Calculated properties

Task: estimate the DFT (r2SCAN) result for MnSc₅Mg₃Si₆ (C2/m, no. 12) (dopants on mutually distant sites).
Answer: minimum distance between the two manganese atoms 5.197 angstrom

Task: estimate the DFT (r2SCAN) result for W4Ir4MnCo7 (Pm) (middle pair).
Answer: minimum distance between the two manganese atoms 4.256 angstrom